First-principles data

We ran DFT-HSE06 on a neutral vacancy on the gold sublattice (next to 2 Si) in orthorhombic Ba$_{2}$Au$_{3}$Si (Pmm2, #25) (24-atom cell, from the pure elements) (remark: doubtful: it includes the strain energy of another functional's geometry) and found that its formation energy E$_{f}$ is 1.6 eV.
When lithium substituting for magnesium in cubic SrCa$_{3}$Mg (Pm$\bar{3}$m, #221) (1 in 6) is calculated with DFT-PBEsol, the energy of substitution is 0.2 eV.
When hafnium substituting for gallium in tetragonal Ga$_{2}$S$_{2}$Te (I4$_{1}$md, #109) (1 in 16) is calculated with r2SCAN+D3(BJ)-ATM, the total spin magnetic moment of the cell is 1 μ_B and the max. atomic spin moment m$_{s}$ is 0.373 μ_B.
When cubic CuNi$_{5}$Se$_{8}$ (F$\bar{4}$3m, #216) is calculated with DFT-PBEsol, the incompressibility is 106 GPa.
We ran DFT-HSE06 on a (11$\bar{2}$0) slab of rhombohedral Hf$_{2}$ZrN$_{2}$ (R3m, #160) (6.4 Å film) and found that its vacuum work function is 3.5 eV.
When the (001) surface of HfNb2Sb (Cmcm) (3.6 Å film) is calculated with r2SCAN+SOC, the vacuum work function is 3.6 eV.
We ran DFT-HSE06 on a (110) slab of tetragonal Ta$_{2}$WAl (P4/mmm, #123) (7.0 Å film) and found that its theoretical E$_{gap}$ is 0.0 eV.
When neutral antisite phosphorus on the cadmium sublattice in rhombohedral Li$_{4}$CdP$_{2}$ (R$\bar{3}$m, #166) (28-atom cell) is calculated with DFT-PBEsol, the total spin magnetic moment of the cell is 0.991 μ_B and the max. atomic spin moment m$_{s}$ is 0.128 μ_B.
We ran DFT (LDA) on a (100) slab of orthorhombic V$_{3}$C (Pmmn, #59) (4.1 Å film) and found that its density of states within about 0.2 eV of the Fermi energy is 1.223 states/eV per atom.
When a (010) slab of orthorhombic AgCu$_{5}$ (Cmmm, #65) (16.4 Å film) is calculated with DFT-r2SCAN (remark: doubtful), the density of states within about 0.2 eV of the Fermi energy is 0.374 states/eV per atom.
We ran DFT-r2SCAN on a neutral vacancy on the zirconium sublattice in monoclinic NaBiZr$_{2}$O$_{6}$ (C2/m, #12) (30-atom cell, from the pure elements) and found that its formation energy E$_{f}$ is 10.8 eV.
When a neutral N vacancy in Mn3AgN (P-4m2) (30-atom cell) is calculated with HSE03, the total spin magnetic moment of the cell is 0.001 μ_B and the max. atomic spin moment m$_{s}$ is 3.979 μ_B.